r²SCAN predicts that CoHfGe (space group Pnma) has an EFG tensor eigenvalue V_zz for Hf of -9.80 ×10²¹ V/m², an EFG asymmetry (Hf) of 0.40, a Hf quadrupolar coupling constant C_Q (absolute value) of 798 MHz, a highest-frequency Hf NQR line of 168 MHz, an EFG tensor eigenvalue V_zz for Co of -3.82 ×10²¹ V/m² and an EFG asymmetry (Co) of 0.97.